Computed values

Crystal  Space group  Method  Formation energy per atom [eV per atom]
C8H7CoN3OS2  #2  r2SCAN+rVV10  -0.02